Hf3Si, (111) film, about 7 Å thick, with Ti for the outermost Hf by r²SCAN -> electronic density of states near the Fermi level (within about 0.2 eV) 0.834 states/eV per atom, spin polarization near the Fermi level -2.91 %, maximum atom-resolved spin moment 1.205 Bohr magnetons
Nb5Te4 [I4/m], (101) face, 13.7 Å thick layer by SOGGA -> electronic density of states near the Fermi level (within about 0.2 eV) 0.634 states/eV per atom